Formula  System  Method  Remark  Maxwell-averaged electron ionisation rate coefficient ⟨σv⟩ at T_e = 2 eV [m³/s]  Maxwell-averaged electron ionisation rate coefficient ⟨σv⟩ at T_e = 3 eV [m³/s]  Maxwell-averaged electron ionisation rate coefficient ⟨σv⟩ at T_e = 5 eV [m³/s]  Maxwell-averaged electron ionisation rate coefficient ⟨σv⟩ at T_e = 10 eV [m³/s]
gaseous GeMeI3  name: triiodo(methyl)germane  binary-encounter-Bethe (BEB) theory on G0W0 levels//ωB97X-D3(BJ)  not checked against measurements  1.2e-15  8.6e-15  4.8e-14  2.1e-13